Computed values

We ran r²SCAN ΔSCF on an In atom (with a share of the trapped electrons; neighbours O at 2.12, 2.19 and 2.23 Å; nearest metal Zn at 2.57 Å; 3.89 Å from the defect) at an O vacancy holding one H (charge -1; as H on metal; the missing O was bonded to 1 In and 3 Zn; nearest metals Zn at 1.7 Å, Zn at 1.9 Å, Zn at 2.0 Å, In at 2.4 Å and Zn at 3.6 Å) in amorphous In-Ga-Zn oxide (In:Ga:Zn = 1:1:4) (remark: not checked against measurements; a learned potential made the glass; it may ionize in a larger cell; metals trap two of the electrons, and in HSE06 such forms are almost never as stable as charge +1; includes a lasting rearrangement of the glass; without the cell's charged background, about 0.2 eV higher per unit of positive charge) and found that its indium 3d core-level binding energy minus its mean value in the film without defects is -0.51 eV.